Computed values

DFT (PBEsol) predicts that Mg2CdHgSe4 (space group I-4) has an elastic Debye temperature of 188.1 K. DFT (PBEsol) gives BaSn₂Te₃ (space group P3̄m1) an elastic Debye temperature of 198.2 K. DFT (PBEsol) predicts that Ti3S (space group Cmcm) has an elastic Debye temperature of 528.7 K. DFT (PBEsol) gives Ca2LaCu (space group P4mm) an elastic Debye temperature of 212.0 K. PET-OMat-S (machine-learned potential) predicts that Hf3ZrIr4Sb4 (space group P-42m) has an elastic Debye temperature of 268.5 K. MACE-MPA-0 (machine-learned potential) gives Ca4AsP7 (space group Cm) an elastic Debye temperature of 361.0 K. HSE06 hybrid DFT predicts that Mg₂SnSiAs₄ (space group I4̄) has an elastic Debye temperature of 302.0 K. MACE-MPA-0 (machine-learned potential) gives La₂Ru₂Ga (space group C2/c) an elastic Debye temperature of 193.0 K. MACE-MPA-0 (machine-learned potential) predicts that ZrSnGeSiO₈ (space group P1) has an elastic Debye temperature of 236.7 K. HSE06 hybrid DFT gives Sc₃Cu₃SeS₅ (space group P31m) an elastic Debye temperature of 366.8 K. optB88-vdW predicts that Rb₂GeClBr₃ (space group Immm) has an elastic Debye temperature of 144.1 K. r2SCAN meta-GGA predicts that TaVGe (space group Imma) has an elastic Debye temperature of 394.1 K. PET-OMat-S (machine-learned potential) gives AgHg₂GaSe₄ (space group Ama2) an elastic Debye temperature of 169.3 K. r2SCAN meta-GGA predicts that IrCu (space group Fddd) has an elastic Debye temperature of 336.9 K. PET-OMat-S (machine-learned potential) predicts that Ba₂VSe₄ (space group P2₁/m) has an elastic Debye temperature of 158.2 K. MACE-MPA-0 (machine-learned potential) gives Cu2ZnGa2Se5 (space group Cm) an elastic Debye temperature of 256.7 K. DFT (PBEsol) gives Ru2NiCu (space group P4/mmm) an elastic Debye temperature of 423.3 K. PET-OMAD-S (machine-learned potential) gives W2S5O (space group I4/mmm) an elastic Debye temperature of 342.1 K. SevenNet-l3i5 (machine-learned potential) predicts that SrYO₄ (space group C2/m) has an elastic Debye temperature of 338.0 K. MACE-MPA-0 (machine-learned potential) gives ScZrFeSi₂ (space group C2/m) an elastic Debye temperature of 512.5 K. HSE06 hybrid DFT gives BaCaAsP (space group P3m1) an elastic Debye temperature of 279.2 K. DFT (PBEsol) predicts that La₃Al₃Si (space group Imm2) has an elastic Debye temperature of 273.9 K. MACE-MPA-0 (machine-learned potential) gives Ru₂B₃C (space group Fmm2) an elastic Debye temperature of 714.1 K. r2SCAN meta-GGA gives SrLaBiZrO₆ (space group R3) (remark: doubtful: two programs disagree under PBEsol) an elastic Debye temperature of 319.3 K.